Q: What does MACE-MPA-0 (machine-learned potential) give for C substituting for N in MgLa4N in P-1 (1 in 6)?
A: The substitution energy is 2.5 eV.

Q: What does r2SCAN+SOC give for Sn substituting for Al in ZrRuAl in P31m (1 in 9) (remark: doubtful: it includes the strain energy of another functional's geometry)?
A: The substitution energy is 0.3 eV.

Q: What does HSE06 hybrid DFT give for a Pb_Si center in dihafnium silicide in I4/mcm (1 in 8)?
A: The substitution energy is 2.6 eV.

Q: What does DFT (PBEsol) give for a Ni_Pt center (site 2 of 4) in CaY3Pt8 in P3m1 (1 in 24)?
A: The substitution energy is 0.7 eV.

Task: estimate the MACE-MPA-0 (machine-learned potential) result for a Br_Se center in NbSn4S8Se2 in P-3m1 (1 in 6) (remark: doubtful: it includes the strain energy of another functional's geometry).
Answer: substitution energy -0.6 eV

Task: estimate the HSE06 hybrid DFT result for an In_Ti center in C11b Ti2Pd (1 in 18) (remark: doubtful: it includes the strain energy of another functional's geometry).
Answer: substitution energy 0.3 eV

Task: estimate the r2SCAN+SOC result for a Sb_Mg center in MgCd2Hg2S5 in I-4m2 (1 in 5) (remark: doubtful: it includes the strain energy of another functional's geometry).
Answer: substitution energy 4.7 eV

Task: estimate the rVV10 result for an I_Te center (site 3 of 3) in ZrMoSeTe3 in P3m1 (1 in 12).
Answer: substitution energy -0.9 eV

Q: What does HSE06 hybrid DFT give for a Cd_Cu center in CuCNS in P6_3mc (1 in 8) (remark: doubtful: it includes the strain energy of another functional's geometry)?
A: The substitution energy is 2.1 eV.

Task: estimate the HSE06 hybrid DFT result for a P_C center in Mg2Rh6C in Fm-3m (1 in 4).
Answer: substitution energy -1.5 eV

Task: estimate the r2SCAN+rVV10 result for Nb substituting for V in Ta2V3Mo in R-3m (1 in 12).
Answer: substitution energy 0.6 eV

Q: What does r2SCAN meta-GGA give for a P_O center in melanothallite (Cu2OCl2) (1 in 6)?
A: The substitution energy is 1.6 eV.

Task: estimate the HSE06 hybrid DFT result for a Ni_Ge center (site 1 of 2) in germanium in P4_32_12 (1 in 48) (remark: doubtful).
Answer: substitution energy 1.4 eV

Task: estimate the DFT (PBEsol) result for an In_Tl center in YPdTl in P31m (1 in 9).
Answer: substitution energy -0.4 eV

Q: What does r2SCAN meta-GGA give for a Ge_Si center (site 3 of 3) in Ca4Au5Si3 in Cm (1 in 9)?
A: The substitution energy is -0.1 eV.

Q: What does HSE06 hybrid DFT give for a Ru_Fe center in CaIrFeGe2 in I-4m2 (1 in 5) (remark: doubtful: it includes the strain energy of another functional's geometry)?
A: The substitution energy is -1.1 eV.

Task: estimate the optB88-vdW result for a Sn_Sb center (site 1 of 3) in SbTe in P-3m1 (1 in 24) (remark: doubtful: it includes the strain energy of another functional's geometry).
Answer: substitution energy -0.4 eV

Q: What does r2SCAN meta-GGA give for a Sn_Ga center in In2GaP2As in I-4m2 (1 in 5)?
A: The substitution energy is 1.5 eV.

Task: estimate the vdW-DF2 result for an Ag_Ir center (site 2 of 2) in MoIr2 in Pnma (1 in 16) (remark: doubtful: it includes the strain energy of another functional's geometry).
Answer: substitution energy 2.1 eV

Q: What does DFT (PBEsol) give for a Li_Cd center in CsRbCd2Sb2 in P4mm (1 in 8)?
A: The substitution energy is -0.5 eV.

Q: What does SCAN+rVV10 give for an In_Si center (4-fold site) in Sr2Zn4GeSi3 in P-4m2 (1 in 12) (remark: doubtful: it includes the strain energy of another functional's geometry)?
A: The substitution energy is -0.2 eV.

Q: What does rVV10 give for a Cd_Si center in InSiTe3 in P-31m (1 in 6) (remark: doubtful)?
A: The substitution energy is 1.1 eV.

Task: estimate the r2SCAN meta-GGA result for a Nb_V center (site 2 of 2) in HfV2MoO10 in Pmn2_1 (1 in 4).
Answer: substitution energy -0.6 eV

Q: What does SevenNet-0 (machine-learned potential) give for a Nb_Rh center in L12 TaRh3 (1 in 24)?
A: The substitution energy is 0.6 eV.

Q: What does HSE06 hybrid DFT give for a Sb_Mg center in wurtzite-stannite MgCu2SiS4 (1 in 4) (remark: doubtful: it includes the strain energy of another functional's geometry)?
A: The substitution energy is 4.5 eV.

Task: estimate the HSE06 hybrid DFT result for a Zr_V center in Sc2VRh5B2 in P4/mbm (1 in 4) (remark: doubtful: the cell isn't fully relaxed).
Answer: substitution energy -0.6 eV

Task: estimate the WC result for a Co_Li center in LiMgH3 in R-3 (1 in 8) (remark: doubtful: it includes the strain energy of another functional's geometry).
Answer: substitution energy 1.6 eV

Q: What does PET-OMat-S (machine-learned potential) give for a Co_Ir center in Mg3Y3Ir2Al in P31m (1 in 6)?
A: The substitution energy is 1.8 eV.

Task: estimate the WC result for a Sn_Sb center in Sr2ScSbO6 in C2/m (1 in 4) (remark: doubtful: it includes the strain energy of another functional's geometry).
Answer: substitution energy 1.2 eV

Q: What does DFT (PBEsol) give for a Sr_In center in roquesite (copper indium disulfide) (1 in 8)?
A: The substitution energy is -1.5 eV.

Q: What does DFT-LDA give for a Ni_Rh center in Ba2RuRhGe2 in P-4m2 (1 in 4) (remark: doubtful: it includes the strain energy of another functional's geometry)?
A: The substitution energy is 0.8 eV.

Task: estimate the vdW-DF result for a Li_Ir center in Mo3Ir in Pm-3n (1 in 8) (remark: doubtful: it includes the strain energy of another functional's geometry).
Answer: substitution energy 1.2 eV